Simulation summary

Our DFT code (r2SCAN) gives Al-doped 4H-SiC (10^17.1 cm⁻³) grown at 1300 °C with an anion share of 0.8 a log10 of the p-type carrier density in 1/cm³ of 16.81 and a solute supersaturation Δμ of -1.35 eV. VASP (PBEsol) predicts that SnS:K ([K] = 10^19.6 cm⁻³, growth temperature 550 °C, anion share 1) has a log10 of the p-type carrier density in 1/cm³ of 19.92, a log₁₀(compensating charge density/cm⁻³) of 13.57 and a solute supersaturation Δμ of -0.0874 eV. VASP (PBEsol) predicts that ZnTe doped to 10^18.3 cm⁻³ with nitrogen, grown at 1000 °C in 10^−1 bar of hydrogen with the anion chemical potential a fraction 0.45 of the way from the anion-poor to the anion-rich limit, and subsequently annealed at 500 °C has a log10 of the p-type carrier density in 1/cm³ of 18.88, a thermal ionisation energy of the acceptor of 0.0447 eV, a log₁₀(solubility/cm⁻³) of 17.29 and a solute supersaturation Δμ of 0.262 eV. VASP (PBEsol with hybrid band edges) predicts that SnSe, doped with 10^20.4 cm⁻³ Na, grown at 500 °C with anion share 1 has a log10 of the p-type carrier density in 1/cm³ of 20.40, a thermal ionisation energy of the acceptor of 0.00163 eV and a solute supersaturation Δμ of 0.149 eV. VASP (PBEsol with hybrid band edges) gives WS2:Nb ([Nb] = 10^15.6 cm⁻³, growth temperature 900 °C, anion share 0) a log10 of the p-type carrier density in 1/cm³ of 15.39 and a solute supersaturation Δμ of -1.42 eV.